Computed values

Na$_2$MnScSe$_4$ (No. 10) by r2SCAN meta-GGA -> computed band-gap energy 0.00 eV